When Ba2Zn4GeSi3 (P-4m2) is calculated with DFT (r2SCAN), the number of electrons in occupied 4p states per Ge atom is 3.4, the barycentre of the filled part of the Ge 4p band referenced to the Fermi energy is -2.91 eV, the number of electrons in occupied 3p states per Si atom is 3.9 and the barycentre of the filled part of the Si 3p band referenced to the Fermi energy is -2.47 eV.
We ran DFT (r2SCAN) on Na2CaPuF8 (I-4m2, no. 119) and found that its electron effective mass is 46.00 m₀.
We ran DFT (r2SCAN) on TiTaNbW (F-43m, no. 216) and found that its N(E_F) is 1.10 per eV per atom.
When ScIn2F6 (P-1, no. 2) is calculated with DFT (r2SCAN) (remark: metallic, and in good metals electrons carry most of the heat), the Pugh ratio (K/G) is 1.67, the v_l is 3.78 km/s, the transverse wave speed c_T is 2.18 km/s, the Debye velocity is 2.42 km/s, the θ_Debye is 289 K and the amorphous limit of the lattice thermal conductivity is 0.73 W/m·K.
When BaCoCm2O5 (Immm, no. 71) is calculated with r²SCAN+U, the electron effective mass is 0.94 m₀.
We ran DFT (r2SCAN) on LiAc4AgO8 (Cmmm) and found that its calculated direct band gap is 1.07 eV and its calculated band gap with SOC is 0.77 eV.
When Sc6Fe2Pt (Immm, no. 71) is calculated with DFT (r2SCAN), the largest sphere-integrated spin magnetisation is 2.10 μB.
We ran DFT (r2SCAN) on LiBiCdF6 (P-31c, no. 163) and found that its electron DOS mass m_de is 0.74 m₀, its effective density of states at the conduction band edge at 300 K is 1.6e+19 cm^-3, its ΔE to next CB is 0.79 eV, its hole effective mass m_p* is 1.5 m₀, its density of states effective mass of holes is 2.3 m₀ and its valence band effective density of states N_v at 300 K is 8.8e+19 cm^-3.
We ran hybrid DFT (HSE06) on Y2RhIrSi2 (Pmc21) and found that its calculated E_gap is 0.00 eV.
We ran r²SCAN+rVV10 on C7H8BrNO2 (P2_1/c, no. 14) and found that its Bader partial charge averaged over C sites is 0.27 e, its Bader partial charge averaged over H sites is 0.32 e, its Bader partial charge averaged over O sites is -1.24 e, its Bader partial charge averaged over N sites is -1.20 e and its Bader partial charge averaged over Br sites is -0.72 e.
When La2Pd9Ag (P4/mmm, no. 123) is calculated with DFT (r2SCAN), the bare conduction-electron plasma energy E_p is 3.47 eV, the minimum unscreened ħω_p over polarizations is 3.01 eV, the lowest-energy plasmon is 9.45 eV, the solar absorptance α_s (opaque) is 50 %, the light transmittance τ_v of a 10 nm layer is 26 % and the spectral width of the hyperbolic regime is 0.00 eV.
We ran DFT (r2SCAN) on bixbyite-type Tm2S3 and found that its energy separation between the two highest valence bands is 0.00 eV.